DFT results

amorphous BCN:H (46 at.% B, 15 at.% C, 10 at.% N and 29 at.% H, mass density 1.851 g cm⁻³) by r2SCAN+rVV10 (remark: a learned potential made the glass) -> elastic modulus (E) 143 GPa, average coordination number 4.31, bond length (mean) 1.656 angstrom, formation energy E_f -0.120 eV per atom, hydrostatic pressure 2.0 GPa
amorphous Si47Mg23La20Al10 oxide by a learned potential -> density (d) 3.487 g/cm3, atomic number density 73.14 atoms/nm³, average cation coordination 4.847
Ge–As–Se glass (24 at.% Ge, 35 at.% As and 41 at.% Se) by r2SCAN (remark: a learned potential made the glass) -> zero-frequency dielectric constant 13.0
amorphous Al95Sr5 oxide by r2SCAN+rVV10 (remark: a learned potential made the glass) -> mass per unit volume 3.324 g/cm3, elastic modulus (E) 162 GPa, average cation CN 4.81, bond length (mean) 1.880 angstrom, formation energy E_f -3.24 eV per atom
amorphous Ge25Sb5Te53S17 by r2SCAN with HSE06's shift (remark: a learned potential made the glass; this method failed a lab check: Tauc gap, between like materials) -> calculated optical band gap (Tauc) 0.831 eV
HfAlON glass (28.2 at.% Hf, 8.4 at.% Al, 52 at.% O and 11.4 at.% N) by r2SCAN+rVV10 (remark: a learned potential made the glass) -> mass per unit volume 8.531 g/cm3, elastic modulus (E) 163 GPa, average cation CN 5.79, bond length (mean) 2.065 angstrom, formation energy E_f -3.23 eV per atom
tantalum zirconium barium silicon oxide glass (Zr/(Ta+Zr+Ba+Si) = 0.15, Ba/(Ta+Zr+Ba+Si) = 0.13, Si/(Ta+Zr+Ba+Si) = 0.08) by r2SCAN (remark: a learned potential made the glass) -> zero-frequency dielectric constant 16.0
zirconium tungsten oxide glass (W/(Zr+W) = 0.35) by r2SCAN (remark: a learned potential made the glass) -> zero-frequency dielectric constant 16.2
amorphous Al73La27 oxynitride with 20% N by r2SCAN+rVV10 (remark: a learned potential made the glass) -> mass per unit volume 4.222 g/cm3, elastic modulus (E) 123 GPa, average cation CN 4.89, bond length (mean) 2.081 angstrom, formation energy E_f -2.95 eV per atom
silicon boron phosphorus oxide glass (B/(Si+B+P) = 0.35, P/(Si+B+P) = 0.11) by r2SCAN (remark: a learned potential made the glass) -> zero-frequency dielectric constant 3.74
aluminum tantalum yttrium oxide glass (Ta/(Al+Ta+Y) = 0.31, Y/(Al+Ta+Y) = 0.19) by r2SCAN with HSE06's shift (remark: a learned potential made the glass) -> calculated optical band gap (Tauc) 5.01 eV, index of refraction (n) for 633 nm light 1.915
Ge–Te–Se glass (18 at.% Ge, 66 at.% Te and 16 at.% Se) by r2SCAN with HSE06's shift (remark: a learned potential made the glass) -> index of refraction (n) for 1550 nm light 4.133
niobium tantalum titanium oxide glass (Ta/(Nb+Ta+Ti) = 0.37, Ti/(Nb+Ta+Ti) = 0.23) by r2SCAN (remark: a learned potential made the glass) -> zero-frequency dielectric constant 24.1
HfLaON glass (21.4 at.% Hf, 15.5 at.% La, 56.7 at.% O and 6.3 at.% N) by r2SCAN+rVV10 (remark: a learned potential made the glass) -> mass per unit volume 7.980 g/cm3, elastic modulus (E) 109 GPa, average cation CN 6.35, bond length (mean) 2.287 angstrom, formation energy E_f -3.52 eV per atom
amorphous Si78Y9Ca7Sr6 oxynitride with 17% N by r2SCAN (remark: a learned potential made the glass) -> zero-frequency dielectric constant 7.11
Zn-Sn-O glass (cation ratio Zn:Sn = 72:28) by r2SCAN+rVV10 (remark: a learned potential made the glass) -> mass per unit volume 5.966 g/cm3, elastic modulus (E) 105 GPa, average cation CN 4.69, bond length (mean) 2.016 angstrom, formation energy E_f -1.63 eV per atom
tin germanium indium oxide glass (Ge/(Sn+Ge+In) = 0.3, In/(Sn+Ge+In) = 0.18) by r2SCAN with HSE06's shift (remark: a learned potential made the glass) -> index of refraction (n) for 633 nm light 2.019
tin germanium zinc indium oxide glass (Ge/(Sn+Ge+Zn+In) = 0.26, Zn/(Sn+Ge+Zn+In) = 0.25, In/(Sn+Ge+Zn+In) = 0.05) by r2SCAN (remark: a learned potential made the glass) -> zero-frequency dielectric constant 12.9
Ge–As–Te–Se glass (25 at.% Ge, 14 at.% As, 6 at.% Te and 55 at.% Se) by r2SCAN+rVV10 (remark: a learned potential made the glass) -> mass per unit volume 4.426 g/cm3, elastic modulus (E) 17.8 GPa, average coordination number 2.64, bond length (mean) 2.422 angstrom, formation energy E_f -0.127 eV per atom
amorphous As20Te80 by r2SCAN with HSE06's shift (remark: a learned potential made the glass) -> index of refraction (n) for 1550 nm light 4.733
amorphous Al69Zr21Ti10 oxide by r2SCAN with HSE06's shift (remark: a learned potential made the glass) -> calculated optical band gap (Tauc) 4.23 eV, index of refraction (n) for 633 nm light 1.879
amorphous Zn40In28Sn25Ga7 oxide by r2SCAN with HSE06's shift (remark: a learned potential made the glass) -> index of refraction (n) for 633 nm light 2.083
amorphous Zr53Al47 oxide by r2SCAN (remark: a learned potential made the glass) -> zero-frequency dielectric constant 16.9
In–Ge–As–Te glass (8 at.% In, 9 at.% Ge, 10 at.% As and 73 at.% Te) by r2SCAN+rVV10 (remark: a learned potential made the glass) -> mass per unit volume 5.549 g/cm3, elastic modulus (E) 18.8 GPa, average coordination number 2.62, bond length (mean) 2.747 angstrom, formation energy E_f 0.0143 eV per atom
amorphous Sb54Ge12Te34 by r2SCAN with HSE06's shift (remark: a learned potential made the glass; this method failed a lab check: Tauc gap, between like materials) -> calculated optical band gap (Tauc) 0.263 eV
In–Ge–Se glass (5 at.% In, 38 at.% Ge and 57 at.% Se) by r2SCAN+rVV10 (remark: a learned potential made the glass) -> mass per unit volume 4.761 g/cm3, elastic modulus (E) 24.7 GPa, average coordination number 2.96, bond length (mean) 2.491 angstrom, formation energy E_f -0.213 eV per atom
aluminum zirconium lanthanum oxide glass (Zr/(Al+Zr+La) = 0.35, La/(Al+Zr+La) = 0.28) by r2SCAN+rVV10 (remark: a learned potential made the glass) -> mass per unit volume 5.075 g/cm3, elastic modulus (E) 118 GPa, average cation CN 5.95, bond length (mean) 2.170 angstrom, formation energy E_f -3.55 eV per atom
amorphous Hf88Ta7La5 oxide by r2SCAN+rVV10 (remark: a learned potential made the glass) -> mass per unit volume 9.250 g/cm3, elastic modulus (E) 145 GPa, average cation CN 6.40, bond length (mean) 2.119 angstrom, formation energy E_f -3.68 eV per atom
As–Se–S glass (5 at.% As, 10 at.% Se and 85 at.% S) by r2SCAN+rVV10 (remark: a learned potential made the glass) -> mass per unit volume 2.318 g/cm3, elastic modulus (E) 9.69 GPa, average coordination number 2.05, bond length (mean) 2.118 angstrom, formation energy E_f 0.0708 eV per atom
amorphous In56Zn36Mg8 oxide by r2SCAN with HSE06's shift (remark: a learned potential made the glass) -> index of refraction (n) for 633 nm light 2.126
SiYON glass (31.4 at.% Si, 3.9 at.% Y, 57 at.% O and 7.8 at.% N) by HSE06 (remark: a learned potential made the glass) -> calculated E_gap (incl. tail states) 5.01 eV
indium tin silicon zinc oxide glass (Sn/(In+Sn+Si+Zn) = 0.3, Si/(In+Sn+Si+Zn) = 0.22, Zn/(In+Sn+Si+Zn) = 0.11) by r2SCAN (remark: a learned potential made the glass) -> zero-frequency dielectric constant 12.3